Mn2V2O7 (space group C2/m)
functional: DFT-PBEsol
remark: doubtful: it includes the strain energy of another functional's geometry
formation energy from the elements: -2.11 eV/atom

Ag3Ta (space group Pm-3m, no. 221)
functional: DFT-PBE
formation energy from the elements: 0.65 eV/atom

TaCu3Se3S (space group R3m, no. 160)
functional: PET-OMAD-S+D3(BJ) (machine-learned potential)
formation energy from the elements: -0.44 eV/atom

SnGeSb4Te8 (space group Cm, no. 8)
functional: rev-vdW-DF2
formation energy from the elements: -0.14 eV/atom

Ta2PdN3Br3 (space group Cm, no. 8), isolated sheet, 1-layer-thick film
functional: PBE+D3(BJ)
formation energy from the elements: -0.45 eV/atom

GaS (space group R-3m, no. 166), isolated sheet, 1-layer-thick film
functional: PET-OMAD-S+D3(BJ) (machine-learned potential)
formation energy from the elements: -0.66 eV/atom

HfO2 (space group P42/nmc, no. 137)
functional: DFT-PBE
formation energy from the elements: -3.58 eV/atom
experimental value: HfO2 (phase not stated): formation enthalpy = -1120 kJ/mol (298 K)

Pt4SeS7 (space group P3m1, no. 156), isolated sheet, 1-layer-thick film
functional: PBE+D3(BJ)
formation energy from the elements: -0.32 eV/atom

RuWTa2 (space group P4/mmm, no. 123)
functional: DFT-PBE
remark: doubtful: it includes the strain energy of another functional's geometry
formation energy from the elements: -0.27 eV/atom

Sn4AuPt3La2 (space group Amm2, no. 38)
functional: DFT-PBEsol
formation energy from the elements: -0.78 eV/atom

Re4TiZr (space group P63mc, no. 186)
functional: revTPSS
remark: doubtful: it includes the strain energy of another functional's geometry
formation energy from the elements: -0.25 eV/atom

beta-Ga2O3 (space group C2/m, no. 12)
functional: MACE-MPA-0 (machine-learned potential)
formation energy from the elements: -2.02 eV/atom
experimental value: formation enthalpy = -1079 kJ/mol